Computed values

Formula  Case  Method  Remark  E_B(Al 2p3/2) − E_B(substrate Al 2p3/2) [eV]  Al 2p3/2 initial-state shift vs. the substrate line [eV]  Al 2p3/2 XPS shift due to final-state effects, measured from the substrate's own peak [eV]
bare (0001) surface of α-Al₂O₃  surface Al atom (bonded to 3 O and H; 0.4 Å above the adsorbate-free surface's top heavy atom) beside intact adsorbed SiHCl3, surface concentration Γ = 0.73 nm⁻²  r2SCAN ΔSCF on r2SCAN+rVV10 geometries  its lab check passed, but had no case like this; at best metastable, as a reacted form is lower; a bond of the surface opens  0.33  0.13  0.20